Cu₂PtMn [#123] | r²SCAN | magnetic moment per atom 1.17 μB per atom
Cs₂LiFeC₆N₆ [#225] | r²SCAN | magnetic moment per atom 0.06 μB per atom
GaRuNiMn [#216] | r²SCAN | magnetic moment per atom 1.03 μB per atom
PaLaTe₄ [#11] | r2SCAN+rVV10 | magnetic moment per atom 0.00 μB per atom